First-principles data

Crystal & Space group & Case & Method & Distance from As to its nearest atom (at the core, charge +2) [Å] & Löwdin charge of As (at the core, charge +2) [e] & Hirshfeld moment of As (at the core, charge +2) [μB] & Distance of its best site from the core's centre (charge +2) [Å] & Excess Voronoi volume of its best site in the clean core (charge +2) [%] \\
\hline
ZnO & No. 186 & substitutional As on the O site at a mixed-type threading dislocation with b = a + c, Burgers vector 1/3⟨11-23⟩, line along [0001], glide plane (1-100), lowest core structure found, one defect per 10.4 Å of line & r2SCAN meta-GGA & 1.80 & -0.21 & 0.42 & 4.6 & 7.8 \\